First-principles data

Formula	Space group	System	Theory	Remark	Result
trigonal GaAl5N4P2	#156	-	PBEsol	-	single-crystal elastic constant C44 59.91 GPa; ν_H 0.287; Vickers hardness (empirical model) 10.31 GPa; longitudinal wave velocity of the polycrystalline aggregate 8.256 km/s; polycrystalline shear wave velocity 4.510 km/s; Debye characteristic temperature from elastic data 632.1 K
TiGe2	P6222	-	HISS	-	lowest zone-center optical phonon frequency (negative if imaginary) 110.2 cm-1
YTiPdCu	F-43m	-	SevenNet-0 (machine-learned potential)	-	lowest zone-center optical phonon frequency (negative if imaginary) 70.37 cm-1
KTlO2	P63/mmc	on the lattice of KInO2	r2SCAN	-	mean nearest-neighbor separation 2.365 Å; avg. NN distance at the Tl site (6 neighbors) 2.274 Å
trigonal Ir2Ni	#164	-	LDA	-	net spin moment 0.00 μB per atom
rhombohedral MgZr2C	#160	-	r2SCAN	-	in-plane ρ_0 × λ (⊥ c) 14.54 10⁻¹⁶ Ω m²; (ρλ)_c 25.52 10⁻¹⁶ Ω m²
Ba3P2O2Se6	P-3m1	-	v2-sregTM	-	calculated E_g (direct) 1.237 eV
tetragonal BaAg3Pb	#107	-	HISS	-	mean density of states in a window of roughly ±0.2 eV centred on E_F 0.373 states/eV per atom
CuAu-ordered copper aluminum diselenide	#115	-	rVV10	without LO-TO splitting	highest-frequency Γ mode without LO–TO splitting 353 cm-1
Hf2H4SeS3	Cm	-	RPA@r²SCAN	-	formation energy per atom -1.02 eV atom⁻¹
orthorhombic ordered TiGe0.5Si0.5	#51	-	HSE12+SOC	-	mean density of states in a window of roughly ±0.2 eV centred on E_F 0.204 states/eV per atom
Ti2Zr2N3	C2/m	-	PBEsol	-	formation energy per atom -1.69 eV atom⁻¹
pyrite-type zinc peroxide	-	+1% (001) biaxial strain	AM05	-	calculated E_g (direct) 2.381 eV
orthorhombic HfMoGe	#62	+4.5% (100) biaxial strain	HISS	-	calculated band gap 0.00 eV
GaAl6N3As4	R3m	-	PET-MAD-S 1.6 (machine-learned potential)	without LO-TO splitting	highest-frequency Γ mode without LO–TO splitting 723 cm-1
rhombohedral BaSr2W2O9	#160	-	r2SCAN	-	highest Gamma-point phonon wavenumber of the calculated cell 895.7 cm-1
monoclinic Na2Pb2S3	#12	ε_[001] = +0.75%, uniaxial	r²SCAN+rVV10+SOC	-	average volume per atom 28.0 A^3/atom
monoclinic ordered AlP0.5As0.5	#12	-	PBEsol	-	formation energy per atom -0.23 eV atom⁻¹
tetragonal BaCuGaSi2	#119	-	PET-OMat-S (machine-learned potential)	-	lowest zone-center optical phonon frequency (negative if imaginary) 52.20 cm-1
tetragonal iron digermanide	#140	external pressure of 6 GPa	AM05	-	net spin moment 0.36 μB per atom
tetragonal Pt2CuAl	#139	-	LDA	-	average volume per atom 13.3 A^3/atom
orthorhombic ZnBiInS4	#74	-	PBEsol	-	conduction-band effective mass 0.23 m_0
LuNiGa	P-6m2	-	PBEsol	-	average volume per atom 16.9 A^3/atom
hexagonal PtAg5	#189	-	optB88-vdW	-	calculated band gap 0.00 eV